{"compound": "WO3", "space_group": "P-421m", "system": "+1.5% biaxial strain in the (001) plane", "method": "B3LYP", "calculated smallest direct gap [eV]": 3.374, "measured": "unstrained WO3 (P21/c): smallest direct gap 3.5 eV (direct optical gap, photoelectrochemical)"}
{"compound": "Mg2Pb3S5", "space_group": "R-3m", "method": "optB86b-vdW", "calculated smallest direct gap [eV]": 0.916}